Simulation summary

bare AlN(10-10) surface, ordered monolayer of the phosphonic acid C6H2F5O3P (R-PO(OH)2 → RPO3H* + H*, R = pentafluorophenyl, H* on a surface anion), 4.32 molecules per nm², 2 per cell; optB88-vdW on rev-vdW-DF2 geometries (remark: this kind of calculation missed its lab check; such changes were mostly too negative; protons moved, so the layer isn't quite the equation's product; the molecules pull a cation off the surface, and may etch it); change in work function on coating (the step in the vacuum level, with no band bending): 0.84 eV
V_Ga near the Al2O3/In0.5Ga0.5As(001) interface with As termination, 2.4 Å into the In0.5Ga0.5As from interface 2, the lower As-terminated (001) face of In0.5Ga0.5As against Al2O3, at a site bonded to 4 As, Fermi level at the VBM of In0.5Ga0.5As, against α-Ga; r2SCAN (remark: one site in one model; the defect moves or rebonds away from this site; not converged with the cell's size; not checked against measurements); formation energy (charge +3): 2.03 eV; formation energy (charge +2): 2.42 eV; formation energy (charge -1): 2.59 eV
Ga2O3 in the amorphous state, O atom (bonded to 3 Ga at 1.84 to 2.00 Å) (the higher in coupling of 2 such), defect-free, quenched sample 8; HSE06 on r²SCAN geometries (remark: such values missed their lab check; a learned potential made the glass; the sign means little, as η is near 1); quadrupole coupling C_Q of ¹⁷O: 5.93 MHz
amorphous SiO2 with 4.1 OH per nm², band of the N-C stretch of CH2 bonded to C and N (mixed with the rock of CH3 bonded to C; C-C stretch of CH3 bonded to C; the 3rd highest in wavenumber of 3 such; one mode per cell) at the reacting site before the step O-H* + O-Hf(NEtMe)3* → (O)2Hf(NEtMe)2* + HNEtMe (earlier: Hf(NEtMe)4 binds at O-H and loses NEtMe as HNEtMe), 1.5 nm² cell; rev-vdW-DF2 (remark: not checked against measurements; one small patch, and a learned potential made the glass); infrared intensity (per cell, field normal to the surface): 0.0 km/mol
ZrCp(NMe2)3 adsorbed on GaN(0001), with NH2 on three in four of the top Ga atoms and NH3 on the rest, coverage 0.95 per nm², intact; r²SCAN+rVV10 (remark: the slab has an unscreened polarization field); shortest nonbonded distance from adsorbate H to surface H: 2.09 Å; largest change in Zr-C bond length on adsorption: -0.053 Å; largest change in Zr-N bond length on adsorption: 0.036 Å; largest change in C-H bond length on adsorption: -0.012 Å
H/Si(111) at a coverage of one H on every top-layer Si atom, etch step (*Si)SiBr3 + HBr(g) → *SiH + SiBr4(g) (HBr breaking the last Si-Si back bond; once the site has reacted with 2 HBr), 1.15 nm² cell; transition-state theory on HSE06-D3(BJ)//r²SCAN+rVV10 (remark: r2SCAN+rVV10 missed its lab check on barriers); log10 of the rate of crossing the barrier in s⁻¹ (from the gas at 1 Torr, per free site, 25 °C): -17.6; log10 of the rate of crossing the barrier in s⁻¹ (from the gas at 1 Torr, per free site, 250 °C): -8.6; log10 of the rate of crossing the barrier in s⁻¹ (from the gas at 1 Torr, per free site, 600 °C): -3.6; log10 of the rate constant of crossing the barrier in s⁻¹ (from the adsorbed state, 25 °C): -12.2; log10 of the rate constant of crossing the barrier in s⁻¹ (from the adsorbed state, 250 °C): -1.6; log10 of the rate constant of crossing the barrier in s⁻¹ (from the adsorbed state, 600 °C): 4.1
CH2 on acac-precovered Ru(0001) (2.5 acac/nm²), 1.59 nm² cell, acac: acetylacetonate; r²SCAN+rVV10//rev-vdW-DF2 (remark: the same calculation in rev-vdW-DF2 missed its lab check on clean surfaces); formation energy (against CH4(g) and H2(g)): 0.54 eV
amorphous ternary oxide containing gallium and zinc in a mole ratio of 1 to 2, O atom (bonded to 4 Zn; 3.04 Å from the defect) at an O vacancy (charge 0; the missing O was bonded to 1 Ga and 3 Zn; nearest metals Zn at 1.4 Å, Ga at 1.7 Å, Zn at 2.5 Å, Zn at 2.7 Å and Zn at 2.8 Å); HSE06 on r²SCAN geometries (remark: such values missed their lab check; a learned potential made the glass); quadrupole coupling C_Q of ¹⁷O: 4.24 MHz